First-principles data

At the rev-vdW-DF2//r²SCAN+rVV10 level, the etch step (*O)(*Si)(*SiF)SiF + HF(g) → (*O)(*Si)SiF2 + *SiHF (HF breaking the Si-Si dimer bond; O inserted in one of its back bonds) on Si(100)-(2×1), with one F on each dimer atom (1.18 nm² cell) (remark: not checked against measurements) shows an adsorption energy of the pre-reaction complex (negative if exothermic) of -0.30 eV and a reaction energy from separated reactants to product of -1.76 eV.
At the RPBE//r²SCAN+rVV10 level, the reaction O-SiHCl2* + NH2 → O-SiCl2* + NH3 (hydrogen abstraction by a radical; following O-H* + SiHCl3 → O-SiHCl2* + HCl; the grafted Si is bonded to one O of the surface) on hydroxylated α-cristobalite SiO2(101) (single silanols, 4.9 OH/nm²) (computational cell spanning 1.63 nm^2) (remark: not checked against measurements; no other adsorption site was searched) shows an energy of adsorption of the unreacted species (exothermic taken as negative) of 0.00 eV.